Computed values

formula & symmetry & case & theory & result \\
\hline
TiCrFeGa & #216 & - & r2SCAN & modulus of rigidity 99.6 GPa; elastic modulus (E) 243 GPa; Poisson's ratio ν 0.22; crystallographic density D$_x$ 7.10 g/cm3; bulk modulus of elasticity 143 GPa; universal elastic anisotropy (A$_U$) 0.38 \\
ScZr$_6$Fe$_2$ & #12 & - & r2SCAN & average Bader charge of Sc 1.33 e; average Bader charge of Zr 0.37 e; average Bader charge of Fe -1.79 e \\
Y$_6$Sb$_5$S & #12 & - & r2SCAN+rVV10 & interband ε$_2$ at 3 eV 10; interband ε$_2$ at 5 eV 9.9 \\
LiCaVO4 & Cmcm & - & r2SCAN & ΔE(VB1–VB2) 0.00 eV \\
Zr$_2$NiSn & #11 & - & r2SCAN & heat of formation -0.47 eV per atom \\
CaY3Ir & P21/m & 193Ir Mössbauer spectrum & r2SCAN & isomeric shift of iridium referred to Ir metal 2.68 mm/s \\
HfZrGe & #189 & - & r2SCAN & free-carrier plasma frequency 2.86 eV; rms Fermi velocity ⟨v_F²⟩^(1/2) 3.83 ×10⁵ m/s; electrical resistivity times electron MFP 24.0 ×10⁻¹⁶ Ω m²; ħω_p,min 1.78 eV; largest intraband plasma frequency 4.26 eV; product of resistivity and electron mean free path along the most favourable axis 10.8 ×10⁻¹⁶ Ω m² \\
PuAgCd & #187 & - & r2SCAN & reflectivity at 450 nm 57 %; reflectivity at 550 nm 56 %; reflectivity at 633 nm 57 %; reflectivity at 650 nm 57 % \\